An In atom (bonded to 6 O; 2.92 Å from the defect) at interstitial H (charge -1; as a hydroxyl; nearest metals Zn at 2.6 Å, In at 2.7 Å, In at 2.7 Å, In at 2.7 Å and In at 2.9 Å) in amorphous InGaZnO4 quenched at 270 K/ps was studied in r2SCAN meta-GGA (remark: such values missed their lab check, which had only other elements; a learned potential made the glass; it may ionize in a larger cell; metals trap two of the electrons, and in HSE06 such forms are almost never as stable as charge +1; the sign means little, as η is near 1), where its ¹¹⁵In nuclear quadrupole coupling constant (C_Q) equals 277 MHz and its quadrupolar asymmetry parameter η_Q equals 0.92.